{"compound": "rhombohedral In2GeTe", "space_group": "R-3m", "system": "(0001)-oriented surface", "method": "r²SCAN+rVV10", "surface formation energy [J m⁻²]": 0.12}
{"compound": "cubic NiU", "space_group": "I213", "method": "r²SCAN", "formation energy per atom [eV per atom]": -0.25}
{"compound": "Li2MnGeO4", "space_group": "Pmn21", "system": "neutral O vacancy, O-rich", "method": "r²SCAN+U", "formation enthalpy [eV]": 4.49}
{"compound": "V2Rh5Si", "space_group": "Pbam", "method": "r²SCAN, from the Fermi surface", "average Drude plasma frequency [eV]": 1.78}
{"compound": "LaPr7Nb8O32", "space_group": "C2", "method": "r²SCAN", "remark": "4f moments left out", "net spin moment [μB per atom]": 0.00}
{"compound": "V3AsN", "space_group": "Cmcm", "method": "GGA-PBEsol", "calculated density [g/cm³]": 6.94, "formation energy with respect to competing phases [meV atom⁻¹]": 25, "density of states at the Fermi energy [per eV per atom]": 0.92}
{"compound": "orthorhombic Hf5Ge2Sb2", "space_group": "Cmce", "method": "r²SCAN", "shear modulus μ [GPa]": 48, "Young's modulus (Y) [GPa]": 128}
{"compound": "Ba2GdCu3O7", "space_group": "Pmmm", "method": "r²SCAN+U (on a learned potential's structures, which DFT didn't relax again where its forces were small, with any size correction from that potential's own relaxations)", "remark": "here with no correction for the supercell's size", "O vacancy migration barrier along the lowest-energy path [eV]": 0.65}
{"compound": "Mg3(AsO4)2", "space_group": "R-3m", "method": "r²SCAN", "net spin moment [μB per atom]": 0.00}
{"compound": "orthorhombic Co2Sc3Ge3", "space_group": "Cmcm", "method": "r²SCAN, harmonic", "r2SCAN frequency of the lowest optical mode at Γ (negative values denote imaginary frequencies) [cm^-1]": 67, "maximum Γ-point phonon frequency ω_max (r²SCAN, no non-analytic term correction) [cm^-1]": 304, "minimum r2SCAN phonon frequency at cell-doubling zone-boundary points (negative if imaginary) [cm^-1]": 41, "softest unstable phonon frequency calculated with the r2SCAN functional (negative, or 0 if there is none) [cm^-1]": 0, "ω_max (r2SCAN) [cm^-1]": 309, "mode-averaged phonon frequency ω_avg from the r2SCAN meta-GGA [cm^-1]": 190}
{"compound": "LiFePO4", "space_group": "Pnma", "system": "(101) surface", "method": "HSE06, as a correction to r²SCAN+rVV10", "HSE06 ionization potential [eV]": 4.60, "HSE06 electron affinity of the most stable surface [eV]": 0.48}
{"compound": "rhombohedral CrDy3O6", "space_group": "R-3", "system": "(21-34)-oriented surface", "method": "HSE06, as a correction to r²SCAN", "remark": "4f levels left out", "E_vac − E_C (HSE06) [eV]": 0.58, "HSE06 ionization potential [eV]": 5.38}